{"formula": "In", "sg": "Immm", "xc": "r2SCAN meta-GGA", "electronic DOS in a window of about ±0.4 eV centered on the Fermi energy [states/eV per atom]": 0.436}
{"formula": "AuYO₂", "sg": "P6₃/mmc", "case": "+1.5% uniaxial deformation along [112̄0]", "xc": "AM05", "computed band gap [eV]": 2.69}
{"formula": "TaMoSi2C4", "sg": "P3m1", "case": "P3m1 order with 30% unlike pairs", "xc": "PET-MAD-S 1.6 (machine-learned potential)", "cell volume per atom [Å³ per atom]": 11.9}
{"formula": "NiCoRu₂Sr₄Si₄", "sg": "C2", "xc": "HSE06 hybrid DFT", "computed band gap [eV]": 0.00}
{"formula": "AlCu₂Pt₂", "sg": "R3̄m", "xc": "PET-OMat-S (machine-learned potential)", "lowest zone-center optical phonon frequency (negative if imaginary) [cm⁻¹]": 50.96}
{"formula": "Ag4B4TeSSe6", "sg": "P1", "xc": "HSEsol", "computed band gap [eV]": 2.25}
{"formula": "Ga₂Pt₂ScIn", "sg": "P3̄m1", "xc": "MS-PBEl", "electronic DOS in a window of about ±0.2 eV centered on the Fermi energy [states/eV per atom]": 0.419}
{"formula": "Mg2GeO4", "sg": "I-42d", "case": "on the lattice of Mg2SiO4", "xc": "GGA-PBEsol", "static dielectric constant": 10.0}